## titanium boride Ti$_3$B$_4$ (C2/m), Au at the Ti position (7-fold site), 1/15 substitution
r2SCAN results
lattice parameter a: 4.455 angstrom
lattice constant b: 13.73 angstrom
lattice constant c: 3.035 angstrom
average of the 7 shortest interatomic distances from the doping site: 2.450 angstrom
volume change per atom: 0.261 %